{"compound": "reaction Ir(C2H4)2(acac)* → Ir(CH3C(O)CC(CH3)O)(C2H4)2* + H* on Ir(211) precovered with 7.7 NH per nm²", "system": "1.82 nm² cell, acac: acetylacetonate", "method": "RPBE//rev-vdW-DF2", "remark": "the barrier may be far too high, as the path may not begin at the reactant's lowest pose; the reactant is unbound in this method, so this means little", "reaction barrier measured from the adsorbed reactant [eV]": 3.14}
{"compound": "loss of one O atom from adsorbed HCOOH to the Ru(10-15) surface, leaving CHOH* and O*, at a CO precoverage of 8.9 per nm²", "system": "1.35 nm² cell", "method": "optB88-vdW//rev-vdW-DF2", "remark": "the same calculation in rev-vdW-DF2 missed its lab check on clean surfaces' barriers; the layer rearranges into a higher form than its reference, and a lower one may exist; the barrier may be too high, as the path starts above the reactants' lowest state; the search may have missed a lower arrangement of the layer", "reaction barrier measured from the adsorbed reactant [eV]": 1.43, "reverse barrier referenced to the products adsorbed separately [eV]": 1.05}
{"compound": "elementary step N2O* → N2* + O* on EtCp-covered Mo(110) (2.3 EtCp nm⁻²)", "system": "1.75 nm² cell", "method": "rev-vdW-DF2", "remark": "this method missed its lab check on clean surfaces' barriers; an adsorbed state may be short-lived; it may split as it lands", "reaction barrier measured from the adsorbed reactant [eV]": 0.06}
{"compound": "the reaction AlH(CH3)2* → AlH(CH3)* + CH3* on Al-terminated RuAl(100) precovered with 1.9 chd per nm²", "system": "1.61 nm² cell, chd: 1,3-cyclohexadiene", "method": "optB88-vdW//rev-vdW-DF2", "remark": "the same calculation in rev-vdW-DF2 missed its lab check on clean surfaces' barriers", "reaction barrier measured from the adsorbed reactant [eV]": 0.96, "reverse barrier referenced to the products adsorbed separately [eV]": 0.59, "transition-state energy relative to the gas-phase reactant [eV]": -1.11}